First-principles data

Cu2CdSnTeSe3 (space group Cm) | HSE06+D3 | net spin moment: 0.00 μB per atom